monoclinic Ti2AlInN [P2/m, #10], superlattice, 1/1 stacking by PET-OMat-S (machine-learned potential) → B_0 103 GPa
monoclinic BaCaZrPbO6 [C2/m, #12], superlattice, 2/2 stacking by SevenNet-l3i5 (machine-learned potential) → G_VRH 58.20 GPa, Young's modulus E in the Hill approximation 150.7 GPa, Poisson's ratio ν_H in the Hill approximation 0.294, speed of sound (longitudinal, polycrystalline) 5.607 km s⁻¹, v_t (polycrystal) 3.027 km s⁻¹, Θ_D (elastic) 408.4 K
tetragonal Pt4CuAuIn2 [P4/nmm, #129], superlattice, 2/2 stacking by r2SCAN → density 16.31 g/cm³, mean nearest-neighbour distance 2.788 Å, a-axis length 4.114 Å, c lattice constant 15.29 Å, average distance between Cu and its 12 nearest neighbours 2.807 Å, average distance between Au and its 12 nearest neighbours 2.877 Å
Sb2S2Te, two-dimensional (2D) nanosheet, parallel bilayer, S-on-Sb stacking by LDA (VWN) → calculated energy band gap 0.97 eV
rutile SnO2 [P42/mnm, #136] by PBEsol → m_e* 0.18 m0 [experiment: electron mass 0.3 m_e (density-of-states)]
Ti3Sn [Pm-3m] by MACE-MPA-0 (machine-learned potential) → V/N 18.0 Å^3/atom
ScSF [P4/nmm] by HISS+SOC → calculated energy band gap 2.08 eV
Ca2Cu2BiSb [P-4m2], 1 + 1 superlattice by r2SCAN+D4 → density of states N(E) averaged over approximately E_F ± 0.4 eV 0.061 states/eV per atom